Q: What does MACE-MPA-0 (machine-learned potential) give for CuI2P2Ru2 (F-43m, No. 216)?
A: The enthalpy of formation is -0.2 eV per atom.

Q: What does hybrid DFT (HSE06) give for CuAu-type As2GaIn (-0.75% biaxial strain in the (001) plane)?
A: The computed minimum vertical band gap is 0.422 eV.
As measured, Ga0.5In0.5As (alloy, F-43m) has a band gap of 0.72 eV (polycrystal, 300 K, direct, n = 5e16 to 2.5e18 cm-3, photoconductivity).

Task: estimate the PBE+U result for the sodium manganese fluoride NaMn2F7 (Cmmm, No. 65).
Answer: length of lattice vector a 6.202 angstrom, b 11.85 angstrom and lattice parameter c 3.827 angstrom

Q: What does DFT-PBE give for As2Ga3P (P3m1, No. 156)?
A: The enthalpy of formation is -0.4 eV per atom.

Task: estimate the MACE-MPA-0 (machine-learned potential) result for BiCu3S3 (R-3).
Answer: elastic constant C44 15.47 GPa, Voigt-Reuss-Hill Poisson ratio ν_VRH 0.348, isotropic aggregate V_P 3.413 km/s, polycrystalline shear wave velocity 1.647 km/s and elastic-constant Debye temperature T_D 205.9 K

Q: What does DFT-PBE give for rhombohedral barium titanate (R3m, No. 160) (+1% uniaxial strain along [0001])?
A: The mean transverse normal strain is -0.079 %.

Q: What does PET-OMAD-S (machine-learned potential) give for GeSiTi2 (P2/m, No. 10) (+3% biaxial strain in the (001) plane, other dimensions held)?
A: The ΔE vs. the undeformed cell is 25.02 meV atom⁻¹ and the average in-plane stress (tensile positive) is 8.437 GPa.

Q: What does DFT-PBEsol give for the cadmium magnesium selenide Cd2MgSe3 (P3m1, No. 156) (+1.5% uniaxial strain along [1-100])?
A: The directional harmonic mean hole mass ⟨1/m_h*⟩⁻¹ is 0.236 m_0, the ΔE vs. the undeformed cell is 0.792 meV atom⁻¹ and the σ (uniaxial, tension positive) is 0.674 GPa.

Task: estimate the optB88-vdW result for In8Te2Se3S3 (P3m1) (+0.8% uniaxial strain along [1-100]) (remark: doubtful: the gap is so narrow that the bands may be crossed or inverted).
Answer: computed energy band gap 0.0 eV

Task: estimate the DFT-PBEsol result for aluminum nitride (-1% biaxial strain in the (0001) plane).
Answer: static ε_r 8
Measurements on unstrained AlN (hexagonal, P63mc) find a static permittivity of 8.9 (at 1 MHz).

Task: estimate the PBE+D3(BJ) result for HfSSe3Sn (P3m1, No. 156).
Answer: crystal density 6.493 g/cm^3, mean nearest-neighbor separation 2.653 angstrom, length of lattice vector a 3.732 angstrom, lattice parameter c 12.00 angstrom and mean Sn-site bond distance (CN = 6) 2.651 angstrom

Q: What does rSCAN give for the rhenium lithium chloride ReLi2Cl6 (R-3, No. 148) (remark: not the ground state; doubtful)?
A: The electron band mass is 2.34 m_0.

Task: estimate the DFT-PBEsol result for the strontium titanium vanadium oxide Sr2TiVO6 (P4/mmm, No. 123) (+2.25% shear strain between [100] and [001]).
Answer: DOS near E_F (about ±0.2 eV) 0.258 states/eV per atom, spin polarisation near the Fermi level 34.86 %, maximum local spin moment 0.498 μ_B, ΔE vs. the undeformed cell 2.101 meV atom⁻¹ and shearing stress 2.601 GPa

Q: What does GLLB-SC give for AsNbO10Ta2 (Amm2, No. 38) (+3% biaxial strain in the (001) plane)?
A: The computed energy band gap is 4.7 eV.

Q: What does DFT-PBEsol give for Ge3Si5V2W2 (Pm, No. 6)?
A: The crystal density is 8.459 g/cm^3, the mean nearest-neighbor separation is 2.548 angstrom, the length of lattice vector a is 4.563 angstrom, the b is 4.533 angstrom, the lattice parameter c is 7.858 angstrom and the conventional unit cell angle β is 90.55 °.

Q: What does DFT-PBEsol give for Mn2SeTe (P-6m2, No. 187) (remark: doubtful: it includes the strain energy of another functional's geometry)?
A: The enthalpy of formation is -0.1 eV per atom.